Q: What does r²SCAN give for Hg_Cd (site 5 of 5) in Cd₅Zn₂S₇ [P1] (1/10 substitution)?
A: The substitution energy is 1.20 eV.

Q: What does r2SCAN+D3(BJ)-ATM give for Sb_As (site 3 of 3) in Ga₈P₅As₃ [P1] (1/6 substitution)?
A: The substitution energy is 0.83 eV.

Q: What does GGA-PBEsol give for Mn₂Pt₃Ni₅ [P4/mmm]?
A: The elastic modulus C13 is 183.7 GPa, the elastic modulus C33 is 216.2 GPa, the elastic modulus C44 is 118.7 GPa, the maximum local spin moment is 3.251 Bohr magnetons and the polycrystalline Poisson's ratio ν (Hill average) is 0.340.

Task: estimate the r²SCAN result for AgVO₃ [Im3̄].
Answer: formation energy per atom -1.73 eV per atom